{"compound": "orthorhombic dizinc stannate", "space_group": "Cmmm, orthorhombic", "system": "(110) slab, 14.4 Å thin film", "method": "DFT-LDA", "surface energy [J/m²]": 0.76}
{"compound": "tetragonal intermetallic Co₃CuAl₄", "space_group": "P4/mmm, tetragonal", "system": "(110) slab, 6.0 Å thin film", "method": "DFT (PBEsol)", "surface energy [J/m²]": 2.17}
{"compound": "monoclinic lithium metaplumbate", "space_group": "C2/c, monoclinic", "system": "(010) slab, 4.6 Å thin film", "method": "DFT-LDA", "remark": "doubtful: it includes the strain energy of another functional's geometry", "surface energy [J/m²]": 1.95}
{"compound": "hexagonal intermetallic Ta₂NiAl₃", "space_group": "P6₃/mmc, hexagonal", "system": "(101̄0) slab, 4.4 Å thin film", "method": "PET-OMat-S (machine-learned potential)", "surface energy [J/m²]": 2.01}
{"compound": "trigonal barium aluminum titanium oxide BaAl₂Ti₂O₈", "space_group": "P3̄, trigonal", "system": "(101̄1) slab, 4.1 Å thin film", "method": "DFT (PBEsol)", "surface energy [J/m²]": 0.80}
{"compound": "tetragonal intermetallic MgPd₅Ag₄", "space_group": "P4/mmm, tetragonal", "system": "(101) slab, 6.2 Å thin film", "method": "PET-OMat-S (machine-learned potential)", "surface energy [J/m²]": 1.27}
{"compound": "hexagonal intermetallic Hf₃ZrIn₃", "space_group": "P6₃/m, hexagonal", "system": "(0001) slab, 12.5 Å thin film", "method": "HISS", "remark": "doubtful: it includes the strain energy of another functional's geometry", "surface energy [J/m²]": 1.39}
{"compound": "Ta2NbW3Mo6", "space_group": "Immm", "system": "(001) surface, 20.1 Å film", "method": "r2SCAN meta-GGA", "surface energy [J/m²]": 3.15}
{"compound": "tetragonal intermetallic RuPtNi₂Al₂", "space_group": "P4mm, tetragonal", "system": "(110) slab, 5.9 Å thin film", "method": "r2SCAN+rVV10", "surface energy [J/m²]": 2.30}
{"compound": "tetragonal intermetallic Ca₂ScPd₃", "space_group": "P4/mmm, tetragonal", "system": "(101) slab, 9.6 Å thin film", "method": "BEEF-vdW", "remark": "doubtful: it includes the strain energy of another functional's geometry", "surface energy [J/m²]": 1.18}
{"compound": "Hf2AsP", "space_group": "R3m", "system": "(11-20) surface, 5.5 Å film", "method": "DFT (PBEsol)", "surface energy [J/m²]": 1.92}
{"compound": "rhombohedral Ga₅N₂As₂Sb", "space_group": "R3m, rhombohedral", "system": "(112̄0) slab, 5.6 Å thin film", "method": "HSE06 hybrid DFT", "remark": "doubtful: it includes the strain energy of another functional's geometry", "surface energy [J/m²]": 0.27}
{"compound": "tetragonal vanadium niobium oxide VNbO₄", "space_group": "I4₁/a, tetragonal", "system": "(001) slab, 12.6 Å thin film", "method": "PBEsol+U", "remark": "doubtful: it includes the strain energy of another functional's geometry", "surface energy [J/m²]": 0.63}
{"compound": "tetragonal barium zirconium nitride BaZrN₂", "space_group": "P4/nmm, tetragonal", "system": "(100) slab, 8.3 Å thin film", "method": "HSE06 hybrid DFT", "surface energy [J/m²]": 0.97}
{"compound": "tetragonal intermetallic Sc₄PdAg₃", "space_group": "P4/mmm, tetragonal", "system": "(110) slab, 7.1 Å thin film", "method": "HSE03", "remark": "doubtful: it includes the strain energy of another functional's geometry", "surface energy [J/m²]": 1.22}
{"compound": "tetragonal titanium molybdenum germanide Ti₂MoGe₂", "space_group": "P4/mbm, tetragonal", "system": "(100) slab, 13.2 Å thin film", "method": "HSE12", "remark": "doubtful: it includes the strain energy of another functional's geometry", "surface energy [J/m²]": 2.57}
{"compound": "Rh8Ni", "space_group": "I4/mmm", "system": "(110) surface, 16.9 Å film", "method": "DFT (PBEsol)", "surface energy [J/m²]": 2.79}
{"compound": "rhombohedral intermetallic Sc₄PtCu₂Ga", "space_group": "R3̄m, rhombohedral", "system": "(101̄0) slab, 5.3 Å thin film", "method": "PET-OMAD-S (machine-learned potential)", "surface energy [J/m²]": 1.50}
{"compound": "orthorhombic intermetallic TaW₃Mo₄", "space_group": "Immm, orthorhombic", "system": "(010) slab, 4.5 Å thin film", "method": "r2SCAN meta-GGA", "surface energy [J/m²]": 3.09}
{"compound": "Fe7Co", "space_group": "I4/mmm", "system": "(100) surface, 7.9 Å film", "method": "HSE06 hybrid DFT", "remark": "doubtful: it includes the strain energy of another functional's geometry", "surface energy [J/m²]": 2.25}
{"compound": "hexagonal yttrium rhodium silicide Y₂Rh₃Si", "space_group": "P6₃/mmc, hexagonal", "system": "(101̄0) slab, 9.5 Å thin film", "method": "r2SCAN meta-GGA", "surface energy [J/m²]": 1.74}
{"compound": "hexagonal hafnium tantalum boride HfTaB₄", "space_group": "P6/mmm, hexagonal", "system": "(112̄0) slab, 7.8 Å thin film", "method": "r2SCAN meta-GGA", "surface energy [J/m²]": 2.87}
{"compound": "cubic intermetallic VTc", "space_group": "Pm3̄m, cubic", "system": "(110) slab, 4.2 Å thin film", "method": "HSE12s", "remark": "doubtful: it includes the strain energy of another functional's geometry", "surface energy [J/m²]": 3.35}
{"compound": "tetragonal barium chromate(VI)", "space_group": "I4₁/amd, tetragonal", "system": "(100) slab, 7.8 Å thin film", "method": "HSE06 hybrid DFT", "surface energy [J/m²]": 0.22}
{"compound": "tetragonal lanthanum platinum aluminum silicide LaPtAlSi₂", "space_group": "I4mm, tetragonal", "system": "(100) slab, 6.5 Å thin film", "method": "rev-vdW-DF2", "remark": "doubtful: it includes the strain energy of another functional's geometry", "surface energy [J/m²]": 1.23}
{"compound": "monoclinic intermetallic Sr₃NiAg", "space_group": "C2/m, monoclinic", "system": "(110) slab, 12.0 Å thin film", "method": "MACE-MPA-0 (machine-learned potential)", "surface energy [J/m²]": 0.50}
{"compound": "monoclinic strontium technetium oxide SrTcO₃", "space_group": "C2/m, monoclinic", "system": "(100) slab, 12.2 Å thin film", "method": "HISS", "remark": "doubtful: it includes the strain energy of another functional's geometry", "surface energy [J/m²]": 0.47}
{"compound": "monoclinic calcium palladium germanide CaPdGe", "space_group": "P2₁/c, monoclinic", "system": "(010) slab, 5.7 Å thin film", "method": "r2SCAN meta-GGA", "surface energy [J/m²]": 1.14}
{"compound": "tetragonal intermetallic Ti₃Fe₄Ga", "space_group": "P4/mmm, tetragonal", "system": "(110) slab, 6.2 Å thin film", "method": "MACE-MPA-0 (machine-learned potential)", "surface energy [J/m²]": 2.13}
{"compound": "La4In3", "space_group": "R-3", "system": "(10-10) surface, 8.4 Å film", "method": "BEEF-vdW", "remark": "doubtful: it includes the strain energy of another functional's geometry", "surface energy [J/m²]": 0.80}
{"compound": "hexagonal yttrium palladium arsenide YPdAs", "space_group": "P6₃mc, hexagonal", "system": "(112̄0) slab, 6.4 Å thin film", "method": "SevenNet-0 (machine-learned potential)", "surface energy [J/m²]": 1.04}
{"compound": "Ti4TaRu5", "space_group": "P4/mmm", "system": "(101) surface, 12.0 Å film", "method": "GAM", "remark": "doubtful: it includes the strain energy of another functional's geometry", "surface energy [J/m²]": 3.40}